{"compound": "RbKMoCl4Br2", "space_group": "#5", "system": "uniaxial strain ε = -1.2% along [001]", "method": "DFT-r2SCAN", "net magnetic moment μ [Bohr magnetons per atom]": 0.2}
{"compound": "SnTiH6", "space_group": "#225", "method": "SevenNet-0 (machine-learned potential)", "heat of formation [eV per atom]": 0.3}
{"compound": "Re2SSeTe2", "space_group": "#160", "method": "rVV10", "V/N [Å3/atom]": 23}
{"compound": "NpI3", "space_group": "#176", "method": "DFT-r2SCAN", "remark": "doubtful", "hole effective mass (harmonic mean over directions) [m0]": 4.363}
{"compound": "Pu", "space_group": "#225", "method": "DFT-r2SCAN", "remark": "not the ground state", "net magnetic moment μ [Bohr magnetons per atom]": 6.1}
{"compound": "InTlF6", "space_group": "#148", "system": "cell parameters taken from InRhF6", "method": "DFT (LDA)", "computed smallest direct gap [eV]": 2.642}
{"compound": "C6H6Br2As2O", "space_group": "#2", "method": "DFT (LDA)", "remark": "doubtful: it includes the strain energy of another functional's geometry", "heat of formation [eV per atom]": 0.0}
{"compound": "YScSe", "space_group": "#129", "method": "DFT-PBEsol", "V/N [Å3/atom]": 21}
{"compound": "Fe2Co4AlZn", "space_group": "P4/nmm", "method": "DFT-r2SCAN", "V/N [Å3/atom]": 11}
{"compound": "RhSeSO8", "space_group": "Cm", "system": "at 4 GPa", "method": "rev-vdW-DF2", "power reflection coefficient at 589 nm [%]": 16.82, "refractive index at a wavelength of 589 nm": 2.361, "absorption index k at 589 nm": 0.240, "refractive index at a wavelength of 193 nm": 1.574, "absorption index k at 193 nm": 0.860}
{"compound": "Sr2YScPd4Zn4", "space_group": "#12", "method": "HISS", "electronic density of states near the Fermi level (within about 0.4 eV) [states/eV per atom]": 0.486}
{"compound": "YZn4Ga", "space_group": "#65", "method": "DFT-PBEsol", "volumetric mass density [g/cm^3]": 7.015, "⟨d_NN⟩ [Å]": 2.629, "cell length a [Å]": 5.175, "unit-cell edge length b [Å]": 9.308, "cell parameter along the c axis [Å]": 4.129, "average Zn-site bond length (first coordination sphere) [Å]": 2.573}
{"compound": "ZrNbSiGe", "space_group": "#47", "method": "MACE-MPA-0 (machine-learned potential)", "wavenumber of the lowest-lying optical phonon at the Brillouin zone centre (negative if imaginary) [1/cm]": -60.77}
{"compound": "Nb3Ru6Ti2Al", "space_group": "Immm", "method": "r2SCAN+rVV10", "remark": "doubtful: the average over energy may be far from the value at the Fermi level itself, and can even change the other way", "electronic density of states near the Fermi level (within about 0.4 eV) [states/eV per atom]": 0.772}
{"compound": "Ba2NCl", "space_group": "#166", "method": "DFT-r2SCAN", "remark": "doubtful: two programs disagree under PBEsol", "hole effective mass (harmonic mean over directions) [m0]": 1.807}
{"compound": "AlSbSe2Te", "space_group": "#156", "method": "vdW-DF3-opt2", "heat of formation [eV per atom]": -0.5}